Simulation summary

formula	space group	system	method	work function [eV]
(110)-oriented Ir3P2Pt surface	I4_1md, tetragonal	-	r²SCAN	5.23
(0001)-oriented K7S18Sc15 surface	R-3, rhombohedral	-	r2SCAN+rVV10	2.01
(201)-oriented BaCuGe surface	P2_13, cubic	-	r2SCAN+rVV10	3.10
(110)-oriented SrZn11 surface	I4_1/amd, tetragonal	-	r²SCAN	3.67
(10-10)-oriented Pt2Re surface	P6_3/mmc, hexagonal	-	r²SCAN	5.23
(210)-oriented orthorhombic Co2Si surface	-	-	r²SCAN	4.81
(102)-oriented Au2Ca5Sb surface	I4/mcm, tetragonal	-	r²SCAN	2.98
(10-3)-oriented Hf12N13 surface	P-1, triclinic	-	r²SCAN	2.12
(10-12)-oriented Hf2N2Te surface	P-3m1, trigonal	-	r2SCAN+rVV10	4.67
(112)-oriented Pt4Si surface	P4/nmm, tetragonal	-	r²SCAN	5.43
(311)-oriented Al2MgRu surface	Fm-3m, cubic	-	r²SCAN	3.92
(21-30)-oriented Hf3NSi3TaW surface	P-31m, trigonal	-	r²SCAN	4.50
(201)-oriented Cd7Cu4Na surface	P4/mbm, tetragonal	-	GGA-PBEsol	3.74
(001)-oriented Rb4S7Sc14Se14 surface	C2/m, monoclinic	-	r²SCAN	0.73
ZrAu	P4/nmm	(001) surface	LDA	5.16
(01-14)-oriented NaS3Th2 surface	P-3m1, trigonal	-	r²SCAN	2.33